- cubic Laves phase lanthanum dialuminide (100) surface [Fd-3m, no. 227], top layer La, then 2 Al: DFT (r2SCAN) electron work function 2.63 eV
- Eu3Ag2 (110) surface [P4/mbm, no. 127], top layer a half layer of Eu, then Eu: DFT (r2SCAN) electron work function 2.69 eV
- FeCoAs (11-21) surface [P-62m, no. 189], top layer CoAs, then Fe: DFT (r2SCAN) electron work function 4.65 eV
- Hf2TlC (0001) surface [P6_3/mmc, no. 194], top layer Hf, then C: DFT (r2SCAN) electron work function 4.73 eV
- DyCoGa5 (001) surface [P4/mmm, no. 123], top layer 2 Ga, then Co: DFT (r2SCAN) electron work function 4.20 eV
- Ba13Bi11O36 [P-1], (-121) surface, ending in Ba10O9 (out of Ba12O10) over O: DFT (r2SCAN) electron work function 2.57 eV
- TaW2Mo (011) surface [Immm, no. 71], top layer a half layer of Mo, then W: DFT (r2SCAN) electron work function 3.65 eV
- Tb2Ni2Sn (201) surface [P4/mbm, no. 127], top layer Ni, then Tb: DFT (r2SCAN) electron work function 3.62 eV
- Ca4Mg3Ag (100) surface [P4/mmm, no. 123], top layer 4 Ca, then Mg3Ag: DFT (r2SCAN) electron work function 2.94 eV
- CoNi3 (10-11) surface [R-3m, no. 166], top layer Ni, then Ni and Co: DFT (r2SCAN) electron work function 4.66 eV
- MnFe4B2P (001) surface [I4/mcm, no. 140], top layer 2 Fe, then MnB2: DFT (r2SCAN) electron work function 4.09 eV
- Sc2Ti2N3 [C2/m], (31-1) surface, ending in Ti over Sc2N3: DFT (r2SCAN) electron work function 3.05 eV
- Ta5Ge3 (100) surface [I4/mcm, no. 140], top layer Ta, then Ge: DFT (r2SCAN) electron work function 3.56 eV
- Heusler Ni2ZnGe (111) surface, top layer Zn, then Ni: DFT (r2SCAN) electron work function 4.20 eV
- Ca5Mg4Rh4 (001) surface [I4/m, no. 87], top layer Ca5Mg4Rh4, then Ca5Mg4Rh4: DFT (r2SCAN) electron work function 3.11 eV
- ZrS [P4/nmm], (001) surface, ending in S over Zr: DFT (r2SCAN) electron work function 3.35 eV
- Sc2InSe [P63/mmc], (10-11) surface, ending in In over Sc and Se: DFT (r2SCAN) electron work function 3.40 eV
- Heusler Pd2TiAl [Fm-3m], (100) surface, ending in TiAl over 2 Pd: DFT (r2SCAN) electron work function 3.92 eV
- La2Zn17 (10-11) surface [R-3m, no. 166], top layer LaZn2, then 2 Zn: DFT (r2SCAN) electron work function 3.51 eV
- AlB2-type U2Ti (10-11) surface, top layer U, then Ti: DFT (r2SCAN) electron work function 3.77 eV
- La3NiSi3 (101) surface [Imm2, no. 44], top layer La, then Si and Ni: DFT (r2SCAN) electron work function 2.80 eV
- ErIrSi (101) surface [Pnma, no. 62], top layer Er2Si, then Ir: DFT (r2SCAN) electron work function 3.03 eV
- Eu5Sn3H (101) surface [I4/mcm, no. 140], top layer a half layer of Eu, then a half layer of SnH, a half layer of Eu, Sn and Eu: DFT (r2SCAN) electron work function 2.99 eV
- Ba4SrAu3 (102) surface [Cc, no. 9], top layer Au, then Ba4SrAu2: DFT (r2SCAN) electron work function 2.49 eV